First-principles data

Mg5Sr (No. 191), (0001) face / r2SCAN / surface energy σ: 0.73 J/m2
ScNi6Ge4 (P-6m2), (20-21) surface, no spin / r2SCAN / surface energy σ: 1.47 J/m2
B2 IrSc, (211) face / r2SCAN / surface energy σ: 2.27 J/m2
kesterite ZnCu2SiTe4, (110) face / r2SCAN (remark: may be polar) / surface energy σ: 0.42 J/m2
BaCu2GeS4 (P3121), (0001) surface / r2SCAN+rVV10 / surface energy σ: 0.72 J/m2
Hf3PN (No. 63), (023) face / r2SCAN / surface energy σ: 2.10 J/m2
Al7In24LuN32 (No. 1), (-111) face / r2SCAN / surface energy σ: 1.52 J/m2
Ba2Si3O8 (No. 4), (102) face / r2SCAN / surface energy σ: 0.79 J/m2
W15InB16 (C2), (001) surface / r2SCAN / surface energy σ: 2.25 J/m2
ReCrTa2 (No. 225), (331) face, spin polarization neglected / r2SCAN / surface energy σ: 3.48 J/m2
Pt2LuSi (No. 62), (100) face / r2SCAN / surface energy σ: 1.71 J/m2
Pd2LaLi4 (No. 136), (110) face / r2SCAN / surface energy σ: 0.64 J/m2